{"formula": "surface reaction SiI2N(CH3)2(a) → SiIN(CH3)2(a) + I(a) on the Si termination of HfSi(210) (unit cell axes b < c < a)", "xc": "harmonic transition-state theory on RPBE//rev-vdW-DF2", "remark": "no saddle, as the path falls straight to the products", "log10 of the forward rate coefficient in s⁻¹ at 200 °C": 11.8, "log10 of the forward rate coefficient in s⁻¹ at 300 °C": 12.0, "log10 of the forward rate coefficient in s⁻¹ at 400 °C": 12.1, "base-10 logarithm of the per-site reverse rate constant in s⁻¹ at 300 °C and unit coverages": 10.7}
{"formula": "reaction HfHCp(NH)Cl* → HfHCp(NH)* + Cl* on Hf/N-terminated HfN(100)", "xc": "harmonic transition-state theory on rev-vdW-DF2", "remark": "this method missed its lab check on barriers", "log10 of the forward rate coefficient in s⁻¹ at 200 °C": 10.1, "log10 of the forward rate coefficient in s⁻¹ at 300 °C": 10.5, "log10 of the forward rate coefficient in s⁻¹ at 400 °C": 10.8, "base-10 logarithm of the per-site reverse rate constant in s⁻¹ at 300 °C and unit coverages": 9.6}
{"formula": "elementary step Al(CH3)2Cl* → Al(CH3)2* + Cl* on IrAl(110) (Al/Ir termination, PF3 precoverage 2.9 nm⁻²)", "case": "1.02 nm² surface supercell", "xc": "harmonic transition-state theory on rev-vdW-DF2", "remark": "this method missed its lab check on clean surfaces' barriers; a bond is so stretched that an adsorbate may be little more than its pieces; it may split as it lands; no saddle was found on the path; may be too fast, as any rise to the separated fragments isn't counted", "log10 of the forward rate coefficient in s⁻¹ at 200 °C": 9.2, "log10 of the forward rate coefficient in s⁻¹ at 300 °C": 10.0, "log10 of the forward rate coefficient in s⁻¹ at 400 °C": 10.6}
{"formula": "reaction step from Al(CH3)2* and RhCl(CO)2* to Al(CH3)2Cl* and Rh(CO)2* on the Rh(211) facet", "xc": "harmonic transition-state theory on RPBE//rev-vdW-DF2", "remark": "further bonds break past the saddle", "log10 of the forward rate constant in site⁻¹ s⁻¹ at 200 °C and unit coverages": 8.3, "log10 of the forward rate constant in site⁻¹ s⁻¹ at 300 °C and unit coverages": 9.0, "log10 of the forward rate constant in site⁻¹ s⁻¹ at 400 °C and unit coverages": 9.4, "base-10 logarithm of the per-site reverse rate constant in s⁻¹ at 300 °C and unit coverages": 4.3}
{"formula": "reaction IrCp(CO)2* → Ir(cyclo[CCHCHCHCH])(CO)2* + H* on Ir(211) precovered with 1.6 (Cp) per nm²", "case": "1.82 nm² surface supercell", "xc": "harmonic transition-state theory on RPBE//rev-vdW-DF2", "remark": "may be too fast, as any rise to the separated fragments isn't counted", "log10 of the forward rate coefficient in s⁻¹ at 200 °C": 8.0, "log10 of the forward rate coefficient in s⁻¹ at 300 °C": 8.9, "log10 of the forward rate coefficient in s⁻¹ at 400 °C": 9.5, "log₁₀ of the reaction probability per gas-surface collision at 300 °C, without blocking by the layer": 0.0}
{"formula": "reaction AlH(Cp)* → AlH* + (Cp)* on Al/Ru-terminated RuAl(110)", "xc": "harmonic transition-state theory on r²SCAN+rVV10//rev-vdW-DF2", "remark": "the same calculation in rev-vdW-DF2 missed its lab check on barriers; an adsorbate's ring lies on the surface, and has nearly left its metal; the slab's lower magnetic state isn't used", "log10 of the forward rate coefficient in s⁻¹ at 200 °C": 8.7, "log10 of the forward rate coefficient in s⁻¹ at 300 °C": 9.7, "log10 of the forward rate coefficient in s⁻¹ at 400 °C": 10.4}
{"formula": "the reaction Ru(CH2CHCH2)2* → Ru(CH2CHCH2)(CH2CHCH)* + H* on Ru(0001)", "xc": "harmonic transition-state theory on rev-vdW-DF2", "remark": "this method missed its lab check on barriers", "log10 of the forward rate coefficient in s⁻¹ at 200 °C": 11.6, "log10 of the forward rate coefficient in s⁻¹ at 300 °C": 11.8, "log10 of the forward rate coefficient in s⁻¹ at 400 °C": 12.0, "base-10 logarithm of the per-site reverse rate constant in s⁻¹ at 300 °C and unit coverages": 6.0}
{"formula": "the reaction AlI2* → AlI* + I* on Al-terminated Ni2Al3(10-11)", "xc": "harmonic transition-state theory on rev-vdW-DF2", "remark": "this method missed its lab check on barriers", "log10 of the forward rate coefficient in s⁻¹ at 200 °C": 10.9, "log10 of the forward rate coefficient in s⁻¹ at 300 °C": 11.1, "log10 of the forward rate coefficient in s⁻¹ at 400 °C": 11.3, "base-10 logarithm of the per-site reverse rate constant in s⁻¹ at 300 °C and unit coverages": 6.3}
{"formula": "SiH(CH3)3* → SiH(CH3)2* + CH3* on (CH3)3CN-precovered Mo(110) (2.9 (CH3)3CN/nm²)", "case": "1.75 nm² surface supercell", "xc": "harmonic transition-state theory on rev-vdW-DF2", "remark": "this method missed its lab check on clean surfaces' barriers; only an estimate, as no saddle converged; may be too fast, as any rise to the separated fragments isn't counted", "log10 of the forward rate coefficient in s⁻¹ at 200 °C": 0.9, "log10 of the forward rate coefficient in s⁻¹ at 300 °C": 2.5, "log10 of the forward rate coefficient in s⁻¹ at 400 °C": 3.7, "log₁₀ of the reaction probability per gas-surface collision at 300 °C, without blocking by the layer": -10.5}
{"formula": "reaction Ti(N(CH3)2)2Cl2* → Ti(N(CH3)2)Cl2* + N(CH3)2* on Si-terminated C54-TiSi2(111) precovered with 17.6 Ti per nm²", "case": "1.36 nm² surface supercell", "xc": "harmonic transition-state theory on RPBE//rev-vdW-DF2", "remark": "the program warned about an electronic state; an adsorbed state may be short-lived; it may split as it lands; may be too fast, as any rise to the separated fragments isn't counted", "log10 of the forward rate coefficient in s⁻¹ at 200 °C": 12.4, "log10 of the forward rate coefficient in s⁻¹ at 300 °C": 12.6, "log10 of the forward rate coefficient in s⁻¹ at 400 °C": 12.7}
{"formula": "decomposition SiF2N(CH3)2* → N(CH3)2* + SiF2* on MoSi2(110) (tetragonal, Mo/Si-terminated)", "xc": "harmonic transition-state theory on r²SCAN+rVV10//rev-vdW-DF2", "remark": "the same calculation in rev-vdW-DF2 missed its lab check on barriers", "log10 of the forward rate coefficient in s⁻¹ at 200 °C": 1.7, "log10 of the forward rate coefficient in s⁻¹ at 300 °C": 3.7, "log10 of the forward rate coefficient in s⁻¹ at 400 °C": 5.2, "base-10 logarithm of the per-site reverse rate constant in s⁻¹ at 300 °C and unit coverages": 8.4}
{"formula": "Co(CO)* → Co* + CO* on the Co(0001) surface", "xc": "harmonic transition-state theory on RPBE//rev-vdW-DF2", "remark": "a ligand is bound by another atom than usual", "log10 of the forward rate coefficient in s⁻¹ at 200 °C": 13.0, "log10 of the forward rate coefficient in s⁻¹ at 300 °C": 12.9, "log10 of the forward rate coefficient in s⁻¹ at 400 °C": 12.9}
{"formula": "the reaction Sc(CH3)Cp2* → ScCp2* + CH3* on Al/Sc-terminated Al3Sc(111)", "xc": "harmonic transition-state theory on r²SCAN+rVV10//rev-vdW-DF2", "remark": "the same calculation in rev-vdW-DF2 missed its lab check on barriers; an adsorbate's ring lies on the surface, and has nearly left its metal", "log10 of the forward rate coefficient in s⁻¹ at 200 °C": 10.7, "log10 of the forward rate coefficient in s⁻¹ at 300 °C": 11.2, "log10 of the forward rate coefficient in s⁻¹ at 400 °C": 11.5}
{"formula": "elementary step cyclo[C(CH3)N(CH3)SiHN(CH3)]* → SiHN(C(CH3)(NCH3))(CH3)* on the Ni(111) surface", "xc": "harmonic transition-state theory on RPBE//rev-vdW-DF2", "remark": "a lower path, on which other bonds change too, may exist", "log10 of the forward rate coefficient in s⁻¹ at 200 °C": 9.5, "log10 of the forward rate coefficient in s⁻¹ at 300 °C": 10.1, "log10 of the forward rate coefficient in s⁻¹ at 400 °C": 10.5, "log10(k_rev/s⁻¹) at 300 °C": 5.4}
{"formula": "dissociation of adsorbed CH3CH(CH3)NCHCH3 into adsorbed CH3CH(CH3)NCCH3 and H on the Co/Si-terminated CoSi2(110) surface", "xc": "harmonic transition-state theory on r²SCAN+rVV10//rev-vdW-DF2", "remark": "the same calculation in rev-vdW-DF2 missed its lab check on barriers", "log10 of the forward rate coefficient in s⁻¹ at 200 °C": 9.9, "log10 of the forward rate coefficient in s⁻¹ at 300 °C": 10.5, "log10 of the forward rate coefficient in s⁻¹ at 400 °C": 10.9, "base-10 logarithm of the per-site reverse rate constant in s⁻¹ at 300 °C and unit coverages": 7.5, "log10 of the reaction probability per gas-surface collision at 300 °C": 0.0}
{"formula": "the reaction CoCl2* → CoCl* + Cl* on Co/Si-terminated CoSi(100) precovered with 6.8 CH3 per nm²", "case": "1.17 nm² cell", "xc": "harmonic transition-state theory on optB88-vdW//rev-vdW-DF2", "remark": "the same calculation in rev-vdW-DF2 missed its lab check on clean surfaces' barriers; the layer rearranges into a higher form than its reference, and a lower one may exist; the barrier may be too high, as the path starts above the reactants' lowest state", "log10 of the forward rate coefficient in s⁻¹ at 200 °C": 5.8, "log10 of the forward rate coefficient in s⁻¹ at 300 °C": 7.2, "log10 of the forward rate coefficient in s⁻¹ at 400 °C": 8.1, "base-10 logarithm of the per-site reverse rate constant in s⁻¹ at 300 °C and unit coverages": 5.9}
{"formula": "O-transfer step from adsorbed CCHCHCO to the Pt(111) surface, CCHCHCO* → CCHCHC* + O*", "xc": "harmonic transition-state theory on rev-vdW-DF2", "remark": "this method missed its lab check on barriers", "log10 of the forward rate coefficient in s⁻¹ at 200 °C": -12.9, "log10 of the forward rate coefficient in s⁻¹ at 300 °C": -8.5, "log10 of the forward rate coefficient in s⁻¹ at 400 °C": -5.4, "base-10 logarithm of the per-site reverse rate constant in s⁻¹ at 300 °C and unit coverages": -0.8}
{"formula": "the reaction SiCl2I2* → SiClI2* + Cl* on Ni/Si-terminated NiSi(010) (axes b < a < c)", "xc": "harmonic transition-state theory on optB88-vdW//rev-vdW-DF2", "remark": "the same calculation in rev-vdW-DF2 missed its lab check on barriers; the path may rise further; only an estimate, as no saddle converged", "log10 of the forward rate coefficient in s⁻¹ at 200 °C": 10.6, "log10 of the forward rate coefficient in s⁻¹ at 300 °C": 10.8, "log10 of the forward rate coefficient in s⁻¹ at 400 °C": 11.0, "base-10 logarithm of the per-site reverse rate constant in s⁻¹ at 300 °C and unit coverages": -0.8, "log10 of the reaction probability per gas-surface collision at 300 °C": 0.0}
{"formula": "reaction Al(CH3)Cl* → Al(CH3)* + Cl* on Al-terminated D023-ZrAl3(110)", "xc": "harmonic transition-state theory on rev-vdW-DF2", "remark": "this method missed its lab check on barriers", "log10 of the forward rate coefficient in s⁻¹ at 200 °C": 11.5, "log10 of the forward rate coefficient in s⁻¹ at 300 °C": 11.7, "log10 of the forward rate coefficient in s⁻¹ at 400 °C": 11.9, "base-10 logarithm of the per-site reverse rate constant in s⁻¹ at 300 °C and unit coverages": 11.2}
{"formula": "the reaction HI* → H* + I* on Si-terminated tetragonal WSi2(112) precovered with 6.4 I per nm²", "case": "1.24 nm² cell", "xc": "harmonic transition-state theory on optB88-vdW//rev-vdW-DF2", "remark": "the same calculation in rev-vdW-DF2 missed its lab check on clean surfaces' barriers; the surface itself rearranges", "log10 of the forward rate coefficient in s⁻¹ at 200 °C": 6.4, "log10 of the forward rate coefficient in s⁻¹ at 300 °C": 7.4, "log10 of the forward rate coefficient in s⁻¹ at 400 °C": 8.1, "base-10 logarithm of the per-site reverse rate constant in s⁻¹ at 300 °C and unit coverages": 1.0, "log₁₀ of the reaction probability per gas-surface collision at 300 °C, without blocking by the layer": -4.4}
{"formula": "elementary step AlClI* → AlI* + Cl* on the Al/Cu-terminated η2-CuAl(001) surface, with cell axes ordered b < c < a", "xc": "harmonic transition-state theory on rev-vdW-DF2", "remark": "this method missed its lab check on barriers", "log10 of the forward rate coefficient in s⁻¹ at 200 °C": 8.5, "log10 of the forward rate coefficient in s⁻¹ at 300 °C": 9.3, "log10 of the forward rate coefficient in s⁻¹ at 400 °C": 9.8, "base-10 logarithm of the per-site reverse rate constant in s⁻¹ at 300 °C and unit coverages": 8.3}
{"formula": "reaction TiCpCl3* → Ti(cyclo[CCHCHCHCH])Cl3* + H* on Al-terminated Al3Ti(110) precovered with 8.6 Cl per nm²", "case": "1.4 nm² surface supercell", "xc": "harmonic transition-state theory on RPBE//rev-vdW-DF2", "remark": "the surface itself rearranges; an adsorbed state may be short-lived; the layer rearranges into a higher form than its reference, and a lower one may exist; may include a further rebuilding of the surface; the layer is metastable; may be too fast, as any rise to the separated fragments isn't counted; the reactant is unbound in this method, so this means little", "log10 of the forward rate coefficient in s⁻¹ at 200 °C": -18.8, "log10 of the forward rate coefficient in s⁻¹ at 300 °C": -13.4, "log10 of the forward rate coefficient in s⁻¹ at 400 °C": -9.6}
{"formula": "SiH2I2* → SiH2I* + I* on Si-terminated Mo3Si(110) with 8.9 Si/nm² preadsorbed", "case": "1.35 nm² surface supercell", "xc": "harmonic transition-state theory on RPBE//rev-vdW-DF2", "remark": "DFT didn't follow the whole path; the reactant is unbound in this method, so this means little", "log10 of the forward rate coefficient in s⁻¹ at 200 °C": 5.5, "log10 of the forward rate coefficient in s⁻¹ at 300 °C": 6.6, "log10 of the forward rate coefficient in s⁻¹ at 400 °C": 7.3}
{"formula": "Si2H6(ads) → SiH3SiH2(ads) + H(ads) on Si-terminated PtSi(011), axes b < a < c, at an F precoverage of 5.1 nm⁻²", "case": "1.58 nm² surface supercell", "xc": "harmonic transition-state theory on rev-vdW-DF2", "remark": "this method missed its lab check on clean surfaces' barriers; it may split as it lands", "log10 of the forward rate coefficient in s⁻¹ at 200 °C": 8.7, "log10 of the forward rate coefficient in s⁻¹ at 300 °C": 9.4, "log10 of the forward rate coefficient in s⁻¹ at 400 °C": 9.8}